DFT results

Compound; Symmetry; Method; Calculated max. energy gap near EF [eV]; Calculated highest occupied to lowest unoccupied eigenvalue gap [eV]
Cd6SSe4Te; Cm; CAM-B3LYP; 3.929; 3.929